Calculated properties

Task: estimate the PBE+D3 result for perovskite KZnF3 in Pm-3m (+2% uniaxial strain along [001]).
Answer: mean electron mass 0.75 m_e